Computed values

According to r2SCAN+rVV10, FeLi3N2 [Ibam] has a formation energy of -0.59 eV per atom.
At the DFT-r2SCAN level, Hf2Sc3Si3 [Cmcm] shows a formation energy of -0.78 eV per atom.
At the DFT-r2SCAN level, B6EuNbZr [P6mm] shows a formation energy of -0.74 eV per atom.
According to DFT-r2SCAN, Au5Rb [P6/mmm] has a formation energy of -0.22 eV per atom.
At the r2SCAN+U+rVV10 level, Cl6Te2W [P-1] shows a formation energy of -0.74 eV per atom.
According to DFT-PBE, CrCs2Ni2S4 [Cmcm] has a formation energy of -0.77 eV per atom.
At the DFT-r2SCAN level, KAu4In2 [I4/mcm] (no spin) shows a formation energy of -0.34 eV per atom.
According to DFT-r2SCAN, ZnPdF6 [R-3] has a formation energy of -1.90 eV per atom.
According to DFT-PBE, RbAlF4 [P-4] has a formation energy of -3.31 eV per atom.
At the DFT-PBE level, Cs3BP2 [C2/c] shows a formation energy of -0.41 eV per atom.
According to DFT-r2SCAN, O3Rb2Ti [Cmcm] has a formation energy of -2.62 eV per atom.
According to DFT-r2SCAN, Ag2ZnSiS4 [Pc] has a formation energy of -0.62 eV per atom.
At the DFT-PBE level, Li2Mn6Na3P6 [Cmm2] shows a formation energy of -0.49 eV per atom.
According to DFT-r2SCAN, Ba2K2O12W3 [P1] has a formation energy of -2.63 eV per atom.
At the r2SCAN+rVV10 level, Al3Co3Ni2Zr4 [Amm2] shows a formation energy of -0.46 eV per atom.
According to DFT-r2SCAN, O6SbV2 [P42/mnm] has a formation energy of -2.26 eV per atom.
According to DFT-PBEsol, AsNbRu [P-62m] has a formation energy of -0.48 eV per atom.
According to DFT-HSE06, F6Mg2Sn [C2] has a formation energy of -3.17 eV per atom.
At the r2SCANh level, Pb2ZnWO6 [Pnma] shows a formation energy of -1.77 eV per atom.
According to DFT-PBE, CaCu2O4 [I41/a] (spin polarisation off) has a formation energy of -1.29 eV per atom.
According to DFT-r2SCAN, CaLaNi2Sb2 [P63/mmc] has a formation energy of -0.85 eV per atom.
According to DFT-r2SCAN, B3S10Tl3 [P-1] has a formation energy of -0.43 eV per atom.
At the r2SCAN+D4 level, Cl4O3SSe [R-3] shows a formation energy of -0.75 eV per atom.
At the DFT-PBE level, Al3PdTb2 [Pmna] shows a formation energy of -0.68 eV per atom.
At the DFT-r2SCAN level, Bi4PdRh [I422] shows a formation energy of -0.08 eV per atom.
According to DFT-r2SCAN, laihunite (Fe3O8Si2) has a formation energy of -2.19 eV per atom.
According to DFT-r2SCAN, TiNiSi-type NbOsSi has a formation energy of -0.63 eV per atom.
At the HSEsol level, cubic CsK2Sb shows a formation energy of -0.48 eV per atom.
According to DFT-r2SCAN, Ag3OY [P4/nmm] has a formation energy of -1.27 eV per atom.
At the r2SCANh level, TlCu3Se2 [P-3m1] shows a formation energy of -0.26 eV per atom.
According to DFT-r2SCAN, LaCdPO [P4/nmm] has a formation energy of -1.99 eV per atom.
At the DFT-PBE level, ullmannite-type NiSbSe shows a formation energy of -0.29 eV per atom.